Computed values

formula, symmetry, theory, result
Cu₂Zn₂Ga, C2/m, DFT-r2SCAN, unscreened intraband plasma energy 8.55 eV; lowest bare plasma energy over all polarisations 8.06 eV; lowest-energy plasmon 14.28 eV; −ε_1/ε_2 at 633 nm 0.93; absorptance averaged over the solar spectrum in the opaque limit 22 %; visible transmittance T_vis at a film thickness of 10 nm 19 %
Cu₅Ag₂, C2/m, DFT-r2SCAN, unscreened intraband plasma energy 8.27 eV; lowest bare plasma energy over all polarisations 8.05 eV; −ε_1/ε_2 at 633 nm 1.8; absorptance averaged over the solar spectrum in the opaque limit 18 %; visible transmittance T_vis at a film thickness of 10 nm 43 %; width of the hyperbolic region 0.00 eV
La₂Ir₃CuSi₄, P-4m2, DFT-r2SCAN, unscreened intraband plasma energy 3.99 eV; lowest bare plasma energy over all polarisations 2.07 eV; lowest-energy plasmon 16.09 eV; −ε_1/ε_2 at 633 nm 0.42; absorptance averaged over the solar spectrum in the opaque limit 40 %; visible transmittance T_vis at a film thickness of 10 nm 38 %
Sc₂MgZrN, P4/mmm, DFT-r2SCAN, unscreened intraband plasma energy 3.07 eV; lowest bare plasma energy over all polarisations 2.70 eV; lowest-energy plasmon 7.72 eV; absorptance averaged over the solar spectrum in the opaque limit 51 %; visible transmittance T_vis at a film thickness of 10 nm 28 %; width of the hyperbolic region 0.00 eV